Simulation summary

With HSE06 hybrid DFT, we obtain for an O vacancy holding two H in amorphous In-Zn oxide (In:Zn = 1:5) (mean over sites) (remark: a learned potential made the glass; not checked against measurements) a reaction energy per H of filling the vacancy from H2 gas (negative if favourable) (charge 0 when empty and 0 when filled, Fermi level at the conduction band minimum) of 0.00 eV and a reaction energy per H of filling the vacancy from H2 gas (negative if favourable) (charge +2 when empty and 0 when filled, Fermi level at the conduction band minimum) of 0.15 eV.
Calculations on an O vacancy holding one H in amorphous In-Zn oxide (In:Zn = 5:1) (mean over 4 sites with 3 In around the site) with HSE06 hybrid DFT (remark: a learned potential made the glass; not checked against measurements) yield a reaction energy per H of filling the vacancy from H2 gas (negative if favourable) (charge 0 when empty and +1 when filled, Fermi level at the conduction band minimum) of -0.59 eV.
Calculations on an O vacancy binding two H atoms in amorphous In-Ga-Zn-O (In:Ga:Zn = 1:3:2) (averaged across sites) with HSE06 hybrid DFT (remark: a learned potential made the glass; not checked against measurements) yield a reaction energy per H of filling the vacancy from H2 gas (negative if favourable) (charge 0 when empty and 0 when filled, Fermi level at the conduction band minimum) of 0.27 eV and a reaction energy per H of filling the vacancy from H2 gas (negative if favourable) (charge +2 when empty and 0 when filled, Fermi level at the conduction band minimum) of -0.03 eV.
With HSE06 hybrid DFT, we obtain for an O vacancy filled by one H in amorphous In-Ga-Zn oxide, In:Ga:Zn atomic ratio 1:2:1 (mean over 3 sites with 1 In + 2 Ga + 1 Zn around the site) (remark: a learned potential made the glass; not checked against measurements) a reaction energy per H of filling the vacancy from H2 gas (negative if favourable) (charge 0 when empty and +1 when filled, Fermi level at the conduction band minimum) of -0.08 eV and a reaction energy per H of filling the vacancy from H2 gas (negative if favourable) (charge +2 when empty and +1 when filled, Fermi level at the conduction band minimum) of -0.89 eV.
With HSE06 hybrid DFT, we obtain for an O vacancy holding one H in amorphous Ga-Zn oxide (Ga:Zn = 1:2) (6-site average, local environment 1 Ga + 3 Zn) (remark: a learned potential made the glass; not checked against measurements) a reaction energy per H of filling the vacancy from H2 gas (negative if favourable) (charge 0 when empty and +1 when filled, Fermi level at the conduction band minimum) of -0.17 eV and a reaction energy per H of filling the vacancy from H2 gas (negative if favourable) (charge +2 when empty and +1 when filled, Fermi level at the conduction band minimum) of -0.99 eV.
With HSE06 hybrid DFT, we obtain for an O vacancy holding one H in amorphous Ga-Zn oxide (Ga:Zn = 1:5) (6-site average, local environment 1 Ga + 3 Zn) (remark: a learned potential made the glass; not checked against measurements) a reaction energy per H of filling the vacancy from H2 gas (negative if favourable) (charge 0 when empty and +1 when filled, Fermi level at the conduction band minimum) of -0.22 eV and a reaction energy per H of filling the vacancy from H2 gas (negative if favourable) (charge +2 when empty and +1 when filled, Fermi level at the conduction band minimum) of -1.20 eV.
Calculations on V_O(2H) in amorphous InGaZnO4 obtained with a 3 K/ps quench (averaged across sites) with HSE06 hybrid DFT (remark: a learned potential made the glass; not checked against measurements) yield a reaction energy per H of filling the vacancy from H2 gas (negative if favourable) (charge 0 when empty and 0 when filled, Fermi level at the conduction band minimum) of 0.22 eV and a reaction energy per H of filling the vacancy from H2 gas (negative if favourable) (charge +2 when empty and 0 when filled, Fermi level at the conduction band minimum) of 0.19 eV.
Calculations on an O vacancy holding two H in amorphous In-Ga oxide (In:Ga = 1:2) (averaged across sites) with HSE06 hybrid DFT (remark: a learned potential made the glass; not checked against measurements) yield a reaction energy per H of filling the vacancy from H2 gas (negative if favourable) (charge 0 when empty and 0 when filled, Fermi level at the conduction band minimum) of 0.14 eV and a reaction energy per H of filling the vacancy from H2 gas (negative if favourable) (charge +2 when empty and 0 when filled, Fermi level at the conduction band minimum) of 0.07 eV.